First-principles data

With HSE06, we obtain for the neutral H interstitial in monoclinic Pb3Sn2HgTe6 (lead tin mercury telluride) in Pm (24-atom supercell) a mean density of states in a window of roughly ±0.4 eV centred on EF of 0.175 states/eV per atom.
With HSE06, we obtain for the (100) surface of Ga2BN2P in Imm2 (4.8 Å film) an average nearest-neighbor distance of 1.726 Å, an extent of the slab's atomic coordinates along the surface normal of 3.763 Å and a minimum nearest-neighbour distance of 1.440 Å.
Calculations on the neutral N interstitial in cubic Ni-Sn compound Ni7Sn in Fm-3m (Sn-rich environment, 32 atoms per supercell) with r²SCAN+rVV10 yield an E_form of 0.2 eV.
With PBEsol, we obtain for trigonal Y3Ag3Si2Ge in P31m a mean density of states in a window of roughly ±0.4 eV centred on EF of 0.200 states/eV per atom.